First-principles data

With DFT-HSE06, we obtain for Pmnb lithium manganese silicate an electronic permittivity of 2.82, a refractive index of 1.68, a birefringence of 0.045, a reflectance below the gap of 0.064 and an electronic polarisability of 7.61 Å³ per formula unit.
Calculations on Ba3 Cr1 O6 in Cmc2_1 with DFT-r2SCAN yield a strongest Raman line of 873 cm-1, a strongest Raman line percent of area of 36, a strongest Raman line efficiency of 8500 ×10⁻⁹ per cm per sr, a total Raman efficiency of 24000 ×10⁻⁹ per cm per sr and a mean electronic permittivity of 3.99.